Calculated properties

r2SCAN predicts that Ac2Se3 (Pnma) has a B_0 of 59 GPa.
r2SCAN predicts that InGaTa4Te4 (Pbam, orthorhombic) has a B_0 of 30 GPa.
r2SCAN predicts that LiMgAu (F-43m) has a B_0 of 45 GPa.
r2SCAN predicts that Ti3Au2C2 (R-3m, rhombohedral) has a B_0 of 171 GPa.
r2SCAN gives Ho2Rh12As7 (P-3, trigonal) a B_0 of 190 GPa.
r2SCAN+rVV10 gives Ac5InAs4 (Cmcm, orthorhombic) a B_0 of 60 GPa.
r2SCAN gives BaFe3CuAs3 (Pccm, orthorhombic) a B_0 of 69 GPa.
r2SCAN predicts that Ba3CaBe4(CN2)2N4 (P4/nbm, tetragonal) has a B_0 of 92 GPa.